Compound	Symmetry	Case	Functional	Remark	Result
GaBAsBi	R3m	-	rev-vdW-DF2	doubtful	mean Fermi velocity ⟨v_F⟩ 8.700 10⁵ m/s
4H-Ag	P63/mmc	-	DFT (PBEsol)	doubtful	mean Fermi velocity ⟨v_F⟩ 12.97 10⁵ m/s
SnSb (tin antimonide)	P4/mmm, #123	-0.75% uniaxial strain along [110]	DFT (PBEsol)	doubtful	mean Fermi velocity ⟨v_F⟩ 11.42 10⁵ m/s
GeC (germanium carbide)	P-6m2, #187	-	revPBE	-	mean Fermi velocity ⟨v_F⟩ 10.18 10⁵ m/s
AgNi	P6_3/mmc, #194	-	DFT (PBEsol)	-	mean Fermi velocity ⟨v_F⟩ 2.984 10⁵ m/s; highest spin moment of any atom 0.222 μB
AuBO2	R-3m, #166	-	PBE+U	-	mean Fermi velocity ⟨v_F⟩ 2.738 10⁵ m/s
half-Heusler ErNiSb	F-43m	-0.75% biaxial strain in the (001) plane	DFT (PBEsol)	-	mean Fermi velocity ⟨v_F⟩ 0.520 10⁵ m/s; spin polarization around the Fermi energy -92.55 %; highest spin moment of any atom 2.632 μB; mean in-plane stress σ_∥ (positive = tensile) -1.589 GPa
InAuSe2	P3m1, #156	-	DFT (PBEsol)	doubtful	mean Fermi velocity ⟨v_F⟩ 3.724 10⁵ m/s
AlInNSb	R3m, #160	-	DFT (PBE)	doubtful	mean Fermi velocity ⟨v_F⟩ 4.336 10⁵ m/s; ρ_0 × λ (∥ c) 54.77 10⁻¹⁶ Ω m²
SnPb3	P-4m2, #115	-	DFT (PBE)	doubtful	mean Fermi velocity ⟨v_F⟩ 6.689 10⁵ m/s
hcp tin	-	-	DFT (r2SCAN)	doubtful	mean Fermi velocity ⟨v_F⟩ 12.89 10⁵ m/s
TiSe2	P-3m1	on the lattice of SnSe2	DFT (PBEsol)	-	mean Fermi velocity ⟨v_F⟩ 2.016 10⁵ m/s
AgCo	Pm-3m, #221	-	DFT (PBE)	doubtful	mean Fermi velocity ⟨v_F⟩ 2.811 10⁵ m/s
CdMg	Pm-3m, #221	-	DFT (r2SCAN)	doubtful	mean Fermi velocity ⟨v_F⟩ 12.86 10⁵ m/s
FeRhAl2	Fm-3m	on the lattice of LiRhAl2	DFT (r2SCAN)	-	mean Fermi velocity ⟨v_F⟩ 3.734 10⁵ m/s
SnInAg2	Cmmm, #65	+1% biaxial strain in the (010) plane	r2SCAN+rVV10	-	mean Fermi velocity ⟨v_F⟩ 11.80 10⁵ m/s